Computed values

Formula; Symmetry; Case; Method; Result
Ge2S2Se; Cc, No. 9; -; r2SCAN+rVV10; volume 28.3 Å³ per atom
α-quartz BeF2(10-11) surface; P3121, No. 152; -; r2SCAN+U; surface energy 0.82 J/m²
N4Y3Zr; C2/m, No. 12; -; r2SCAN; "density 6.21 g/cm³; energy above competing phases 1 meV/atom; cohesive energy 6.62 eV/atom; states at Fermi level 0.16 per eV per atom"
LuO2SY; P3m1, No. 156; temperature: 300; Boltzmann equation in PET-MAD, on a structure that the potential relaxed and DFT didn't; "share of the lattice thermal conductivity that is tunnelling between modes at 300 K by the Boltzmann equation in a learned potential 0.73 %; share of the heat-carrying phonons' scattering that is by four-phonon collisions at 300 K by the Boltzmann equation in a learned potential 4.3 %; free path beyond which half of the heat is carried at 300 K by the Boltzmann equation in a learned potential 49.8 nm; lattice thermal conductivity along a at 300 K by the Boltzmann equation in a learned potential 13.79 W/(m K); lattice thermal conductivity along b at 300 K by the Boltzmann equation in a learned potential 13.79 W/(m K); lattice thermal conductivity along c at 300 K by the Boltzmann equation in a learned potential 9.15 W/(m K)"